- Cr(111)/rhombohedral InSe(0001) interface, coincidence cell 2: r²SCAN+rVV10 shortest distance across 2.44 Å, interface dipole -1.58 eV
- Pd(111) on Al2O3(0001) (corundum structure): r²SCAN+rVV10 spacing 2.17 Å
- NiSb₂(010)/HfS₂(0001) interface: r²SCAN+rVV10 shortest distance across 3.03 Å, interface dipole -0.536 eV
- Tm on InP(110): r²SCAN interface energy -3.82 J/m²